Simulation summary

6-atom Ru nanocluster on the CH3-capped Si(111) surface, one CH3 per top Si atom, lowest form found, unreacted with the surface | DFT (PBEsol) (remark: the same calculation in r2SCAN+rVV10 missed its lab check; may include a change of the surface itself; an atom lies within the surface; the lowest form lies wholly beneath the top layer; the flat form isn't level) | formation energy per atom with respect to bulk metal: 0.23 eV | per-atom atomisation energy of the adsorbed cluster into gas-phase atoms, leaving the clean slab: 7.54 eV | ΔE of fission into supported clusters of size 4 and 2: 2.70 eV | ΔE of fission into supported clusters of size 3 and 3: 3.26 eV
fluorinated monoclinic HfO2(001) surface with 7.6 bridging F atoms per nm², surface Hf atom (bonded to 4 O and 2 F, and to Cl of the adsorbate; 0.9 Å below the adsorbate-free surface's top heavy atom) beside reacted HCl (split into Cl (on Hf) and H (on O)), coverage 0.95 per nm² | HSE06 ΔSCF on r2SCAN+rVV10 geometries (remark: its lab check passed, but had no case like this; one of several forms of this termination; the surface is metastable, as it has a lower form; its calibration, in a metal, may not carry over; other products may be lower; less sure for a transition metal in a compound) | Hf 4f7/2 core-level binding energy (CLBE, from the surface's pre-adsorption vacuum level, aligned to one measured peak): 23.10 eV
clean (-111) surface of monoclinic ZrO2, ordered monolayer of the thiol C12H23F3S (R-SH → RS* + H*, R = 12,12,12-trifluorododecyl, H* on a surface anion), 2.25 molecules per nm², 1 per cell | optB88-vdW on rev-vdW-DF2 geometries (remark: not checked against measurements) | ΔE_rxn per molecule (vs uncoated surface + gas, negative if favourable): -2.88 eV
Pb adatom on suspended graphene with a double vacancy in which 4 of the edge carbons are substituted by O | HSE06+rVV10 on r2SCAN+rVV10 geometries (remark: the same calculation in r2SCAN+rVV10 missed its lab check) | E_b at the lowest-energy site, relative to the free atom (positive = bound): 0.61 eV | most favourable site energy, adatom on the perfect sheet taken as zero: -0.15 eV